Computed values

Crystal; Case; Theory; Remark; Result
MgZnO2 (Pmc21) with 12.5% of the Mg sites occupied by Hf (2.6×10²¹ cm⁻³); chemically ordered alloy, neutral supercell dopants, host r2SCAN lattice constants, m site symmetry, SOC neglected; TASK on r2SCAN geometries; "not checked against measurements; the host is distorted throughout the cell"; "calculated mean position of the lowest impurity band within the gap above E_VBM 0.12 eV; calculated E_min(IB) − E_VBM for the lowest in-gap impurity band 0.05 eV; calculated E_top − E_VBM of the lowest in-gap impurity band 0.19 eV; filling of the lowest impurity band in the gap 100 %; share on Hf of the lowest impurity band in the gap 0.0 %; percentage of the lowest in-gap impurity band on the neighbors of Hf 3 %"
cerium-doped rutile GeO2 (P42/mnm), 4.17% Ge-site substitution, 1.5×10²¹ cm⁻³; periodic array of neutral dopants, undoped r2SCAN lattice, site symmetry mmm, no SOC; LAK on r2SCAN geometries; "not checked against measurements; another form is close in energy, and other methods may prefer it"; "calculated mean position of the lowest impurity band within the gap above E_VBM 2.68 eV; calculated E_min(IB) − E_VBM for the lowest in-gap impurity band 2.68 eV; calculated E_top − E_VBM of the lowest in-gap impurity band 2.68 eV; filling of the lowest impurity band in the gap 0.0 %; share on Ce of the lowest impurity band in the gap 99 %; percentage of the lowest in-gap impurity band on the neighbors of Ce 0.0 %"